compound, space group, theory, result
ZnTi3Zr, No. 2, r²SCAN, V_zz(Zr) -3.95 ×10²¹ V/m²; zirconium electric field gradient (EFG) asymmetry parameter 0.22; absolute value of the nuclear quadrupole coupling constant of zirconium 16.8 MHz; highest Zr NQR frequency 5.00 MHz
Rb3Bi(AsO4)2, P-3m1, HSE, computed direct band gap 4.54 eV; computed energy gap including spin-orbit interaction 3.50 eV; computed SOC-corrected minimum direct gap 4.03 eV